Simulation summary

Calculations on an O atom (bonded to 2 In, 1 Ga and 1 Zn; 3.65 Å from the defect) at an O vacancy with one H 2.3 Å away (charge -1; as H on metal; the missing O was bonded to 1 In and 2 Ga; the metals nearest to the vacant site are Ga at 1.5 Å, Zn at 1.6 Å, Zn at 2.3 Å, Ga at 2.5 Å and Ga at 3.0 Å) in amorphous InGaZnO4 with DFT-r2SCAN (remark: such values missed their lab check; a learned potential made the glass; metals trap two of the electrons, and in HSE06 such forms are almost never as stable as charge +1) yield a ¹⁷O QCC (C_Q) of -1.19 MHz and an EFG tensor asymmetry of 0.51. With optB88-vdW//rev-vdW-DF2, we obtain for CH3NC(CH3)NCH* → CH3NC(CH3)NC* + H* on Co(0001) (remark: the same calculation in rev-vdW-DF2 missed its lab check) an energy barrier for the surface reaction from the adsorbed initial state of 1.11 eV. Calculations on a fluorine–carbon defect pair (F(i)–C(Ge)) in α-germanium (at the measured lattice, charge +1, Cs symmetry, atom: the defect's F, with 2 Ge as neighbours) with DFT-r2SCAN yield a largest eigenvalue of the on-site force-constant matrix (all other atoms held fixed) of 16.4 eV/Å², a second-largest eigenvalue of the single-atom Hessian (all other atoms frozen) of 2.52 eV/Å² and a smallest eigenvalue of the on-site force-constant matrix with all other atoms held fixed of 0.72 eV/Å². With optB88-vdW//rev-vdW-DF2, we obtain for adsorbed AlH2Cl on Al-terminated NiAl(100) (remark: the same calculation in rev-vdW-DF2 missed its lab check on binding energies) a ΔG_ads (harmonic approximation, 200 °C, 10 Pa) of -1.37 eV, a ΔG_ads (harmonic approximation, 300 °C, 10 Pa) of -1.12 eV and a ΔG_ads (harmonic approximation, 400 °C, 10 Pa) of -0.87 eV. With rev-vdW-DF2, we obtain for CH3C(O)2CHC(CH)O* on Ir(100) a Bader charge on the adsorbate (net) of -1.36 e, a work function shift on adsorption at 1 adsorbate per 1.19 nm² of -0.56 eV and a highest harmonic vibrational frequency of the adsorbate of 3044 cm-1. With DFT-r2SCAN, we obtain for a Zn atom (bonded to 4 O at 1.95 to 2.06 Å) in In-Zn-O in the amorphous phase (In:Zn at. ratio 1:5) (pristine structure from quench run 5) (remark: such values missed their lab check; a learned potential made the glass) a nuclear quadrupole coupling constant C_Q of ⁶⁷Zn of 17.8 MHz and an EFG tensor asymmetry of 0.56. Calculations on polar orthorhombic (Pca21) HfO2 with Tm on 12.5% of the cation sites and compensating vacancies on 3.12% of the O sites (zero pressure, single Hf28Tm4O62 SQS realization, uniform (no nucleation or domain walls) switching via Pbcm with through-plane O displacement past the cations) with DFT-r2SCAN (remark: not checked against measurements) yield a switching barrier Eb of 191.3 meV per formula unit, a ΔE(reversed − initial), same dopant site occupancy of 20.1 meV per formula unit and a spontaneous polarization Ps (half the switched charge along c) of 70.4 μC/cm². With r2SCAN with a full core hole, we obtain for an O atom (of a hydroxyl; neighbours In at 2.12 Å (which has 6 O), In at 2.17 Å (6 O), In at 2.34 Å (6 O); H at 0.998 Å; 1.0 Å from the defect) at interstitial H (charge +1; as a hydroxyl; nearest metals In at 2.4 Å, In at 2.4 Å, In at 2.7 Å, Ga at 2.7 Å and Ga at 2.9 Å) in In-Ga-O in the amorphous phase (In:Ga at. ratio 2:1) (convolved with a 1 eV broadening function, energies calibrated on the observed peak of ZnO) (remark: not checked against measurements; a learned potential made the glass) an O K-edge σ_abs at peak 1 of 4 of 0.76 Mb, a peak absorption cross section at the oxygen K edge (2nd peak out of 4) of 1.12 Mb, a σ_abs at the 3rd of 4 O K-edge peaks of 1.14 Mb and an O K-edge absorption cross section at the 4th of 4 peaks of 0.43 Mb.